Within DFT (PBEsol), Zr2LaKSe6 (P4/mmm) (under 1.5 GPa) is found to have a change in volume of -2.222 %. SnSi4C3Ge2 (R3m) (at 4 GPa) was studied in DFT-LDA, where its change in volume equals -2.935 %. Within PBE+D3(BJ), Ti2CS2 (I4/mmm) (under 8 GPa) is found to have a change in volume of -12.24 %. Within DFT (PBE), NbTa5C6 (P-6) (under 3 GPa) is found to have a change in volume of -1.198 %. Within DFT (PBE), dolomite-type CaB2SnO6 (under 8 GPa) is found to have a change in volume of -6.146 %. Si2Bi2O (I4/mmm) (under 3 GPa) was studied in DFT (PBE), where its change in volume equals -6.912 %. wurtzite gallium nitride (P63mc) (under 3 GPa) was studied in DFT (PBE), where its change in volume equals -1.681 %. LuLaMgO4 (I4mm) (under 3 GPa) was studied in DFT (PBEsol), where its change in volume equals -1.883 %. Within DFT (PBE), NbNO (I41md) (at 16 GPa) is found to have a change in volume of -8.150 %. 4H-silicon carbide (under 9 GPa) was studied in DFT (PBEsol), where its change in volume equals -3.691 %. ordered Hf0.25Zr0.5Ti0.25Se2 (R3m) (under 6 GPa) was studied in DFT (PBEsol), where its change in volume equals -6.245 %. GeTeO4 (Cmmm) (at 15 GPa) was studied in DFT (PBEsol), where its change in volume equals -6.472 %. WMoO6 (P4/mmm) (at 12 GPa) was studied in DFT (r2SCAN), where its change in volume equals -4.365 %. titanium (P6/mmm) (under 4 GPa) was studied in DFT (PBE), where its change in volume equals -3.252 %. TiNbO4 (I-4m2) (at 2.5 GPa) was studied in DFT (PBEsol), where its change in volume equals -1.814 %. Within DFT (PBE), Ga2InP3 (R3) (under 3 GPa) is found to have a change in volume of -3.912 %. Within PBE+D3(BJ), AsF5 (I4/m) (at 1.5 GPa) is found to have a change in volume of -8.886 %. Within DFT (PBE), WVO5 (I4mm) (under 6 GPa) is found to have a change in volume of -4.376 %. CdI2-type manganese iodide (under 6 GPa) was studied in rev-vdW-DF2 (remark: not the ground state), where its change in volume equals -16.05 %. Within DFT (PBEsol), PbGeTi2O6 (P4/mmm) (under 10 GPa) is found to have a change in volume of -4.574 %. Within DFT (r2SCAN), Cu5W (P6322) (under 12 GPa) is found to have a change in volume of -5.422 %. Within r2SCAN+D3(BJ), ordered In0.75Ga0.25Se0.75S0.25 (P3m1) (under 1 GPa) is found to have a change in volume of -3.240 %. Within r2SCAN+D3(BJ), Ga3AlB2N6 (Cm) (at 2.5 GPa) is found to have a change in volume of -10.86 %. ordered Ga0.5Al0.5P (P-4m2) (under 3 GPa) was studied in DFT (r2SCAN), where its change in volume equals -3.096 %. Co2MoVSi2 (P-4m2) (under 1.5 GPa) was studied in DFT (PBE), where its change in volume equals -0.728 %. Si6C5Ge (P3m1) (under 3 GPa) was studied in rev-vdW-DF2, where its change in volume equals -2.194 %. ordered Sn0.375Ge0.625 (P3m1) (under 0.5 GPa) was studied in DFT (PBE), where its change in volume equals -1.038 %. Ga2NCl (P-6m2) (under 4 GPa) was studied in rev-vdW-DF2, where its change in volume equals -12.01 %. VTiCa2O6 (P4/mmm) (under 3 GPa) was studied in DFT (PBEsol), where its change in volume equals -1.478 %. GeBi2S2Te2 (I-4m2) (under 6 GPa) was studied in DFT (PBEsol), where its change in volume equals -9.223 %. Within DFT (PBE), LuYLa2O6 (P3m1) (under 1.5 GPa) is found to have a change in volume of -1.177 %. Li2SrTa2S7 (I4/mmm) (at 2 GPa) was studied in DFT (PBE), where its change in volume equals -5.243 %.